## clean monoclinic HfO₂(-111) slab, surface Hf atom (bonded to 6 O, and to Cl of the adsorbate; 0.9 Å below the adsorbate-free surface's top heavy atom) beside the adsorbed product of the step MoO2Cl2 → MoO2Cl* + Cl*, adsorbed at an areal density of 0.76/nm²
HSE06 ΔSCF on r2SCAN+rVV10 geometries results
remark: its lab check passed, but had no case like this; the product may have lower forms; less sure for a transition metal in a compound
Hf 4f7/2 binding energy shift relative to the substrate peak: 0.52 eV

## low-cristobalite SiO₂ (101) facet terminated by single silanols at 4.9/nm², Hf atom (in C2H7HfO3Zn; bonded to 3 O, and to 2 O of the surface) of the adsorbed product of the step Hf-O-H* + ZnEt2 → Hf-O-ZnEt* + C2H6 (earlier: HfCl4 binds at O-H and loses Cl as HCl, then H2O replaces the grafted group's Cl with OH, releasing HCl (three times)), adsorbed at an areal density of 0.61/nm²
r2SCAN ΔSCF on r2SCAN+rVV10 geometries results
remark: not checked against measurements; the product may have lower forms; less sure for a transition metal in a compound
shift in Hf 4f7/2 core ionisation energy relative to hafnium attached to 4 Cl in HfCl₄ gas: -1.67 eV
initial-state component of the Hf 4f7/2 binding energy shift with respect to Hf coordinated by 4 Cl atoms in gaseous HfCl₄: -1.37 eV
screening term in ΔEB(Hf 4f7/2) relative to Hf bound to 4 Cl in HfCl₄(g): -0.30 eV